gaseous In(OEt)3, name: triethoxoindium
functional: r2SCAN-D4//ωB97X-D3(BJ)
remark: not checked against measurements
vertical IP: 8.65 eV
ionization energy (adiabatic): 8.34 eV
EA_adiab: 1.60 eV
anion VDE: 2.63 eV

aqueous [Al(NO3)(OH)(H2O)4]⁺, octahedral, singlet, ligand bound by 1 O; ligand, in any protonation state: nitrate
functional: B3LYP-D4/C-PCM with 12 explicit outer waters
average Al–O(ligand) bond length: 2.009 angstrom
average Al–OH bond length: 1.806 angstrom
mean Al–O(aqua) distance: 1.922 angstrom
count of donated hydrogen bonds to outer-sphere water: 7
number of H-bonds accepted from outer-shell waters: 3

the reaction SiH4* + Cl* → SiH3* + HCl* on Rh(111) precovered with 4.0 Cl per nm², 1.01 nm² cell
functional: r2SCAN+rVV10//rev-vdW-DF2
remark: the same calculation in rev-vdW-DF2 missed its lab check on clean surfaces' barriers; an adsorbed state may be short-lived; the saddle has no imaginary mode on a rigid slab; a lower path, on which other bonds change too, may exist; DFT didn't follow the whole path; the slab's lower magnetic state isn't used
transition-state energy relative to the separately adsorbed products: 1.26 eV

Ti_6 on single-layer WS2, lowest heaped or upright form
functional: r2SCAN+rVV10
min. d(Ti–Ti), intracluster: 2.46 angstrom
minimum distance to surface S atoms: 2.28 angstrom
qB(cluster): 4.02 e
μ_spin(cluster), Hirshfeld: 0.4 Bohr magnetons
cluster–support adhesion energy, E_adh (gas-phase cluster fixed in the adsorbed geometry as reference, positive for binding): 8.25 eV

orthorhombic ZrGe2 (Cmcm), r2SCAN structure, axes c < a < b
functional: r2SCAN + SOC + Boltzmann transport with a constant mean free path
remark: the same calculation in r2SCAN missed its lab check; so anisotropic that a polycrystal's value can lie far from the mean
single-band carrier concentration at 295 K from the absolute value of the mean RH: 0.269 ×10²² cm⁻³
Hall mobility per nm of mean free path at 295 K: 9.17 cm² V⁻¹ s⁻¹

gas-phase dissociative electron attachment e⁻ + GeMe2(NH2)2 → GeMe2(NH2) + NH2⁻
functional: B2GP-PLYP-D3(BJ)//ωB97X-D3(BJ)
remark: not checked against measurements
thermodynamic energy threshold E_thr at 0 K: 3.07 eV

amorphous SiO2 with a surface OH density of 4.1 nm⁻², C atom (bonded to 3 H and O; one of 4 alike) of intact adsorbed Hf(OMe)4, coverage 0.69 per nm²
functional: r2SCAN ΔSCF on r2SCAN+rVV10 geometries
remark: not checked against measurements; one small patch, and a learned potential made the glass; the surface is metastable, as it has a lower form
shift in carbon 1s binding energy from that of C bonded to 3 H and O in vapor-phase hafnium tetramethoxide: -0.31 eV
initial-state part of the C 1s shift (relative to C bonded to 3 H and O in gaseous Hf(OMe)4): 0.35 eV
final-state (screening) part of the C 1s shift (relative to C bonded to 3 H and O in gaseous Hf(OMe)4): -0.66 eV

Au adatom on a freestanding 2H-WTe2 monolayer
functional: HSE06
remark: such sites, shapes and spins missed their lab check
μ_spin, net, at charge +1: 0.0 Bohr magnetons
nearest-neighbor distance of the Au atom (to Te) in the +1 charge state: 2.83 angstrom
out-of-plane height of Au above the monolayer's outer atomic plane in the +1 charge state: 1.93 angstrom
Au Bader charge, charge state +1: 0.01 e
μ_spin, net, at charge 0: 1 Bohr magnetons
nearest-neighbor distance of the Au atom (to Te) in the 0 charge state: 2.97 angstrom

GaAs, Sc-for-Ga substitution (Sc_Ga), neutral, 1e20 defects/cm³
functional: HSE06 (partly with r2SCAN force constants) + T-matrix and Boltzmann transport
remark: the same calculation in r2SCAN missed its lab check; from a small supercell, whose images affect the defect strongly
phonon thermal conductivity kph at 300 K for a Casimir length of 20 nm: 6.11 W/mK
phonon thermal conductivity kph at 300 K for a Casimir length of 100 nm: 12.0 W/mK
phonon thermal conductivity kph at 300 K for a Casimir length of 1000 nm: 19.8 W/mK

gaseous SnClBr3, name: tribromochlorotin
functional: ωB97M-V without VV10//ωB97X-D3(BJ)
magnitude of the dipole moment: 0.47 D

clean (100)-oriented TiN surface, reaction C2H3O2* → CH3* + CO2 at a full inhibitor layer of acetic acid (bound by AcOH → C2H3O2* + ½ H2; 5.6 per nm²), 1.78 nm² cell
functional: transition-state theory on rev-vdW-DF2//r2SCAN+rVV10
remark: r2SCAN+rVV10 missed its lab check on layers' densities and losses; with estimated vibrations
Ea,des of the gaseous product at 250 °C (Arrhenius): 0.46 eV
log10 k in s⁻¹ for the product desorption step at 250 °C: 11.7

hydroxylated anatase TiO2(001), with 4.7 terminal OH per nm², etch step *Ti + *OH + HCl(g) + H2O(g) → *Ti-Cl + H2O(g) + H2O(g) (HCl turning OH into H2O, with H2O as the proton's relay), 1.28 nm² cell
functional: rev-vdW-DF2//r2SCAN+rVV10
remark: not checked against measurements; a barrierless path may exist; a higher saddle may lie on the way; the saddle covers only a later part of the step; the saddle covers only part of the step
Ea,rev (from the adsorbed products): 0.38 eV

protonation of adsorbed acac by H2O* to form Hacac* and OH* on Ru(10-15), Hacac: acetylacetone (enol), acac: acetylacetonate
functional: r2SCAN+rVV10//rev-vdW-DF2
remark: the same calculation in rev-vdW-DF2 missed its lab check
activation energy relative to the separately adsorbed reactants: 0.50 eV

an adatom of K on free-standing monolayer 2H-MoTe2
functional: rev-vdW-DF2
remark: depends on the cell's size; a carrier spreads over the cell; not checked against measurements
E_f(q = 0), μ_K = μ(bcc K): -0.50 eV

the gas-phase ion-pair formation e⁻ + AlMe2(CF3) → AlMe2⁺ + CF3⁻ + e⁻
functional: ωB97M-V//ωB97X-D3(BJ)
remark: not checked against measurements
thermodynamic energy threshold E_thr at 0 K: 7.86 eV

β-Si3N4(0001) with 6.0 Si-H/nm² and 6.0 NH/nm², reaction N-H* + HfCl4 → N-HfCl3* + HCl, 1.50 nm² cell
functional: r2SCAN+rVV10
remark: this method missed its lab check on barriers; a lower path may exist
ΔE‡ (from the adsorbed state): 2.17 eV
ΔE‡ relative to the separated reactants: 1.51 eV

gas-phase EI fragmentation pathway GaCl(OH)2 + e⁻ → [GaCl(OH)]⁺ + OH + 2e⁻
functional: CCSD(T)//ωB97X-D3(BJ)
remark: not checked against measurements
thermodynamic energy threshold E_thr at 0 K: 12.36 eV

bond-breaking step that turns adsorbed AlH(CH3) into adsorbed Al(CH3) plus hydrogen adatom on Al/Sc-terminated Al3Sc(111)
functional: rev-vdW-DF2
remark: this method missed its lab check; no saddle was found on the path
maximum energy along the proposed reaction path, relative to the adsorbed reactant: 0.40 eV

reaction intermediate of TiI4 + BCl3 → TiClI3 + BCl2I (ligand exchange, gas phase), singlet, with both the old and the new bonds
functional: ωB97M-V//ωB97X-D3(BJ)
remark: not checked against measurements
H_rel (298 K, separated reactants as zero): 39.7 kJ mol⁻¹

the aqueous cleavage of the Si-O bond of Si(OSiH3)(CH3)2-OSiH3 (a cluster model of a low-k organosilicate) by water, 3 further explicit waters, in pure water, associative path
functional: ωB97M-V/C-PCM//B3LYP-D4
remark: this method missed its lab check
Gibbs free energy of association of the separated reactants into the reactant complex at 25 °C: 33.8 kJ mol⁻¹
relative Gibbs energy of TS1 (Si-O formation, 25 °C, separated reactants taken as zero): 128.5 kJ mol⁻¹
free energy of intermediate 1 (adduct) at 25 °C with respect to the separated reactants: 120.3 kJ mol⁻¹
Gibbs free energy change from the separated reactants to the second intermediate, an adduct, at 25 °C: 138.1 kJ mol⁻¹
Gibbs free energy of the product complex relative to the separated reactants at 25 °C: 38.6 kJ mol⁻¹

Li and Zr co-doped wurtzite GaN (2.08% and 4.17% of cation sites, respectively), stress-free, one quasi-random Ga45Zr2LiN48 cell
functional: r2SCAN+rVV10
average Z*_Born(N) for directions perpendicular to c: -2.66 e
Z*33(N), mean, with axis 3 along c: -2.81 e

an O vacancy with added NH near the interface of amorphous HfO2 on amorphous InGaZn4O7, 0.6 Å into the amorphous InGaZn4O7 from interface 1
functional: HISS
remark: one site in one model; the passivant doesn't stay bonded at the defect; includes a wider rearrangement of the stack; the same calculation in HSE06 missed its lab check
(+4/0) charge transition level above the VBM of amorphous InGaZn4O7: 1.98 eV

tetragonal TiAl3 (I4/mmm), Ru-for-Ti substitution (Ru_Ti)
functional: r2SCAN
Bader charge on Ru: -2.59 e
Ru magnetic moment: 0.0 Bohr magnetons
relaxation volume: -7.3 Å3
minimum Ru-Al distance: 2.66 angstrom

the reaction Mo(N(CH3)2)2(NH2)* + H* → Mo(N(CH3)2)(NH2)* + HN(CH3)2* on Mo/N-terminated β-Mo2N(001)
functional: rev-vdW-DF2
remark: the saddle is only one stage's, and another may be higher; DFT didn't follow the whole path
breaking Mo-N bond distance at the TS: 2.27 angstrom
length of the forming N-H bond in the transition state: 1.33 angstrom
modulus of the imaginary harmonic frequency of the transition structure on a rigid slab: 1074 1/cm
total net Bader charge of the adsorbed species in the TS geometry: -0.25 e
zero-point energy contribution to the forward activation barrier: 0.03 eV